Ga4SiO8 (space group C2/m) | r2SCAN, for its lowest face | γ_s 0.97 J/m^2 | ionisation potential (IP) of the facet 8.23 eV